First-principles data

## monoclinic YCrSbO₆ (C2)
r2SCAN+U results
density: 5.41 g/cm³
energy above competing phases: 42 meV/atom

## monoclinic Li₄IrO₅ (C2/c)
DFT (r2SCAN) results
density: 5.80 g/cm³
cohesive energy: 4.43 eV/atom

## rock-salt CaO (Fm3̄m)
DFT (r2SCAN) results
density: 3.38 g/cm³
cohesive energy: 5.68 eV/atom
experiment: density = 3.3 g/cm³ (lime, cubic), cohesive energy = 1062 kJ/mol, or 5.503 eV per atom (heats of formation)

## monoclinic RbNbOF₄ (C2)
DFT (r2SCAN) results
density: 3.94 g/cm³
energy above competing phases: 10 meV/atom
cohesive energy: 5.22 eV/atom

## orthorhombic Cs₃Tl₃Bi₂ (Cmcm)
DFT (PBE) results
density: 5.74 g/cm³
cohesive energy: 1.94 eV/atom

## cubic ThOsSe (F4̄3m)
DFT (r2SCAN) results
density: 11.88 g/cm³
cohesive energy: 5.90 eV/atom
states at Fermi level: 0.295 per eV per atom

## cubic U₄Os₇Si₆ (Im3̄m)
DFT (PBE) results
density: 14.73 g/cm³
energy above competing phases: -66 meV/atom
cohesive energy: 7.10 eV/atom
states at Fermi level: 1.05 per eV per atom

## orthorhombic SrTa₂O₆ (Pbam)
DFT (PBE) results
density: 7.31 g/cm³
energy above competing phases: 23 meV/atom
cohesive energy: 7.07 eV/atom

## monoclinic Na₂PdAs₂ (P2₁/c)
r2SCAN+rVV10 results
density: 5.07 g/cm³
cohesive energy: 3.12 eV/atom

## orthorhombic CsLi₄CrTe₄ (Imma)
DFT (r2SCAN) results
density: 4.00 g/cm³
energy above competing phases: 87 meV/atom
cohesive energy: 2.91 eV/atom

## SrPd2Ge2 (I4/mmm)
DFT (r2SCAN) results
density: 7.44 g/cm³
energy above competing phases: -30 meV/atom
cohesive energy: 4.28 eV/atom
states at Fermi level: 0.53 per eV per atom

## tetragonal NpGa₆ (P4/nbm)
DFT (r2SCAN) results
density: 8.08 g/cm³
energy above competing phases: 20 meV/atom
cohesive energy: 3.31 eV/atom
states at Fermi level: 0.22 per eV per atom

## trigonal Lu₂HfRe₅Al (P3̄m1)
DFT (r2SCAN) results
density: 15.65 g/cm³
cohesive energy: 6.68 eV/atom
states at Fermi level: 0.60 per eV per atom

## hexagonal SrCdSn (P6̄2m)
DFT (r2SCAN) results
density: 6.04 g/cm³
energy above competing phases: 34 meV/atom
cohesive energy: 2.64 eV/atom
states at Fermi level: 0.13 per eV per atom

## orthorhombic RbCH₄(HF₂) (Imm2)
r2SCAN+D3 results
density: 2.27 g/cm³
energy above competing phases: 38 meV/atom

## tetragonal SrPt₂Ge₂ (P4/nmm)
DFT (r2SCAN) results
density: 10.51 g/cm³
energy above competing phases: 9 meV/atom
cohesive energy: 5.03 eV/atom
states at Fermi level: 0.42 per eV per atom